zinc-blende GeSi (space group F-43m), Ni on Ge's site, ordered model, neutral / DFT (PBEsol) (remark: rough, as its electronic state depends on the k-points; the force constants are rough) / spring constant along the Ni–Si axis for each of the 4 nearest Si atoms 7.3 eV/Å²